As3Be4Na in P4/mmm / PBEsol / elastic stiffness c11 151.5 GPa / elastic stiffness c12 3.61 GPa / elastic stiffness c13 18.36 GPa / elastic stiffness c33 77.84 GPa / elastic stiffness c44 -4.92 GPa
Cs2CuPbF6 in Fm-3m / SevenNet-l3i5 (machine-learned potential) / elastic stiffness c11 22.65 GPa / elastic stiffness c12 63.25 GPa / elastic stiffness c44 19.25 GPa
tetragonal scheelite lutetium niobate / MACE-MPA-0 (machine-learned potential) (remark: doubtful: the cell is unstable against strain in DFT) / elastic stiffness c11 271.7 GPa / elastic stiffness c12 123.7 GPa / elastic stiffness c13 72.14 GPa / elastic stiffness c33 209.1 GPa / elastic stiffness c44 35.02 GPa
Ge2HfNb2Ta in I4mm / PET-MAD-S 1.6 (machine-learned potential) / elastic stiffness c11 181.1 GPa / elastic stiffness c12 185.3 GPa / elastic stiffness c13 90.44 GPa / elastic stiffness c33 342.2 GPa / elastic stiffness c44 59.77 GPa
NiPt2W in I4/mmm / EAM (force field) / elastic stiffness c11 221.9 GPa / elastic stiffness c12 222.8 GPa / elastic stiffness c13 206.2 GPa / elastic stiffness c33 296.0 GPa / elastic stiffness c44 78.40 GPa
Ba2Pt2Zn in R-3m / HSE06 / elastic stiffness c11 60.26 GPa / elastic stiffness c12 22.56 GPa / elastic stiffness c13 3.54 GPa / elastic stiffness c33 22.04 GPa / elastic stiffness c44 -2.76 GPa
BaGaN in P4/nmm / MACE-MPA-0 (machine-learned potential) (remark: doubtful: the cell is unstable against strain in DFT) / elastic stiffness c11 56.89 GPa / elastic stiffness c12 22.78 GPa / elastic stiffness c13 21.28 GPa / elastic stiffness c33 115.2 GPa / elastic stiffness c44 -17.81 GPa
Ta4Ge3Sn in R3m / PBEsol (remark: doubtful: the cell is unstable against strain in DFT) / elastic stiffness c11 167.5 GPa / elastic stiffness c12 171.5 GPa / elastic stiffness c13 61.60 GPa / elastic stiffness c33 127.2 GPa / elastic stiffness c44 9.16 GPa